First-principles data

MgLi2SnSSe3 (space group Cm, No. 8) by PET-OMat-S (machine-learned potential) (remark: without LO-TO splitting) -> highest phonon wavenumber at q = 0 (without LO–TO splitting) 349 cm-1
TiAuAl2 (space group P4/mmm, No. 123) by hybrid DFT (HSE06) -> theoretical energy band gap 0.0 eV
BaB2GeO6 (space group R-3, No. 148), uniaxial strain ∥ [0001]: +1.5% by DFT (PBEsol) -> volume 12 Å³/atom
CuCl3 (space group C2/m, No. 12), uniaxial strain ∥ [001]: -3.6% by PBEsol+D3(BJ) -> theoretical energy band gap 0.3 eV
Zr3HfAl8 (space group P3m1) by DFT (PBEsol) -> density of states N(E) averaged over approximately E_F ± 0.4 eV 0.373 states/eV per atom, G_H 94.26 GPa, Young's modulus E in the Hill approximation 224.5 GPa, C11 256.8 GPa, C12 53.24 GPa, C13 59.11 GPa
YScSb (space group P4/nmm) by DFT (PBEsol) -> density of states N(E) averaged over approximately E_F ± 0.4 eV 0.864 states/eV per atom
CuScSn (space group P63mc, No. 186), cell parameters taken from CuTiSn by MS2 -> density of states N(E) averaged over approximately E_F ± 0.2 eV 0.480 states/eV per atom
HfIn5Pt4 (space group C2/m) by hybrid DFT (HSE06) -> density of states N(E) averaged over approximately E_F ± 0.4 eV 0.210 states/eV per atom, enthalpy of mixing ΔH_mix from the P-3m1 end members Hf3Pt2 and In3Pt2 -58.95 meV/atom
Cd3Pt4Ga (space group I4/mmm, No. 139) by DFT (PBEsol) (remark: without LO-TO splitting) -> highest phonon wavenumber at q = 0 (without LO–TO splitting) 196 cm-1
MgCd3S3Se (space group P3m1, No. 156), at 1 gigapascals by hybrid DFT (HSE06) (remark: without LO-TO splitting) -> highest phonon wavenumber at q = 0 (without LO–TO splitting) 329 cm-1
ZrCr2 (space group Fd-3m, No. 227), cell parameters taken from NbCr2 by DFT-LDA -> theoretical energy band gap 0.0 eV
Hf2SnGeO8 (space group I-4m2) by r²SCAN+D3(BJ)-ATM -> E_f -2.7 eV per atom